DFT results

- hydroxylated m-HfO2(001) at a bridging OH coverage of 7.6 nm⁻², O atom (in C7H12HfNO; bonded to H and Hf, and to Hf of the surface) of the adsorbed product of the step O-Hf(C5H5)(NMe2)2* + H2O → O-Hf(C5H5)(NMe2)(OH)* + HNMe2 (earlier: HfCp(NMe2)3 binds at O-H and loses NMe2 as HNMe2), 0.95 nm⁻² coverage: r2SCAN on r2SCAN+rVV10 geometries (remark: the product may have lower forms) net Bader charge of the oxygen atom in the ground state -1.28 e, QTAIM charge of O in the presence of the core hole, including the hole's charge -0.83 e, extra electrons in the adsorbate's Bader volumes with the core hole relative to the ground state (overestimate of charge transfer) 0.20
- (101)-oriented α-cristobalite SiO2 with a single-silanol surface concentration of 4.9 × 10¹⁴ cm⁻², surface O atom (bonded to Si, and to Ru of the adsorbate; 0.3 Å below the adsorbate-free surface's top heavy atom) beside the adsorbed product of the step O-Ru(C5H5)* + H2O + H2O → O-Ru(OH)* + CpH + H2O (earlier: RuCp2 binds at O-H and loses Cp as CpH), 0.61 nm⁻² coverage: r2SCAN on r2SCAN+rVV10 geometries (remark: the product may have lower forms) net Bader charge of the oxygen atom in the ground state -1.39 e, QTAIM charge of O in the presence of the core hole, including the hole's charge -0.81 e, ground-state local spin moment of O 0.14 Bohr magnetons, local spin moment ms(O) with the core hole present 0.04 Bohr magnetons